{"formula": "the reaction Rh(cod)(Cp)* → Rh(Cp)* + cod* on Rh(111) precovered with 5.1 H per nm²", "case": "1.57 nm² cell, cod: 1,5-cyclooctadiene", "xc": "rev-vdW-DF2", "remark": "DFT didn't follow the whole path", "TS Rh···C distance (bond cleavage) [angstrom]": 2.24, "rigid-slab imaginary frequency at the first-order saddle point, given as a positive number [cm^-1]": 196, "net atomic Bader charges summed over the adsorbate in the transition state [e]": 0.32, "zero-point energy contribution to the forward activation barrier [eV]": -0.16}